Compound & Symmetry & System & Method & Remark & Result \\
\hline
Cs$_2$PdSb$_2$ (cesium palladium antimonide) & Cmcm, orthorhombic & (010) slab, thickness t = 7.5 Å & HISS & doubtful: it includes the strain energy of another functional's geometry & γ$_{surf}$ 0.15 J m⁻² \\
Fe$_3$PtPdNi$_7$ intermetallic & Pmm2, orthorhombic & - & r2SCAN & - & a 3.609 angstrom; unit-cell parameter b 3.619 angstrom; lattice constant c 10.79 angstrom \\
W$_3$MoS$_3$Te$_5$ & P1, triclinic & antimony-on-sulfur substitution (site 3 of 3), 1 in every 6 substituted & PET-OMat-S (machine-learned potential) & doubtful: it includes the strain energy of another functional's geometry & substitutional energy 1.94 eV \\
smirnite (Bi$_2$TeO$_5$) & - & vanadium-on-tellurium substitution, 1 in every 4 substituted & r2SCAN & - & net spin magnetisation per cell 1 μ_B; maximum spin magnetic moment on a single atom 0.705 μ_B \\
In$_3$BiTe$_4$ (indium bismuth telluride) & Pmmn, orthorhombic & lead-on-indium substitution (site 2 of 2), 1 in every 12 substituted & LDA & doubtful: it includes the strain energy of another functional's geometry & substitutional energy -0.01 eV \\
RhPb$_2$ intermetallic & I4/mcm, tetragonal & - & PBEsol & - & density of electronic states g(E) within roughly 0.4 eV on either side of the Fermi level 0.562 states/eV per atom \\
YGe$_3$ (yttrium germanide) & Cmcm, orthorhombic & (100) slab, thickness t = 10.0 Å & LDA & doubtful: it includes the strain energy of another functional's geometry & γ$_{surf}$ 1.42 J m⁻² \\
BaSrSnGe (barium strontium tin germanide) & C2, monoclinic & - & TM & - & density of electronic states g(E) within roughly 0.4 eV on either side of the Fermi level 0.449 states/eV per atom \\
Pd$_2$Se$_3$ (palladium selenide) & R$\bar{3}$c, rhombohedral & (0001) slab, thickness t = 8.2 Å & HSE06 & - & electron work function 5.37 eV \\
Si2C & I41/amd & Ge substituting for C, 1 in 10 & SevenNet-l3i5 (machine-learned potential) & doubtful: it relaxed to a cell whose proportions differ from the given one's by over 8% & substitutional energy 1.22 eV \\
Al$_3$B$_5$P$_5$As$_3$ & P3m1, trigonal & titanium-on-aluminum substitution (site 2 of 3), 1 in every 9 substituted & PBEsol & - & density of electronic states g(E) within roughly 0.4 eV on either side of the Fermi level 0.210 states/eV per atom; near-E$_F$ spin polarization 5.56 %; net spin magnetisation per cell 0.446 μ_B; maximum spin magnetic moment on a single atom 0.181 μ_B \\
CaYIr$_4$ intermetallic & F$\bar{4}$3m, cubic & neutral interstitial boron atom, 24 atoms per supercell & OFR2 & - & density of electronic states g(E) within roughly 0.4 eV on either side of the Fermi level 0.702 states/eV per atom \\
LiVF$_6$ (lithium vanadium fluoride) & C2/m, monoclinic & neutral fluorine vacancy defect (site 1 of 2), 32 atoms per supercell & PBEsol+SOC & - & net spin magnetisation per cell 0.995 μ_B; maximum spin magnetic moment on a single atom 0.586 μ_B; largest absolute orbital contribution to an atom's magnetic moment 0.040 μ_B \\
Ru$_2$Si (ruthenium silicide) & Pnma, orthorhombic & iron-on-silicon substitution, 1 in every 8 substituted & PBEsol & - & density of electronic states g(E) within roughly 0.4 eV on either side of the Fermi level 0.785 states/eV per atom \\
AuAl intermetallic & P6$_3$/mcm, hexagonal & - & PBEsol & - & density of electronic states g(E) within roughly 0.4 eV on either side of the Fermi level 0.209 states/eV per atom \\
BaMnCoP$_2$ (barium manganese cobalt phosphide) & - & thin film exposing the (100) face, t ≈ 8 Å, outermost Mn atoms replaced with Cu & r2SCAN & doubtful & electron work function 3.77 eV \\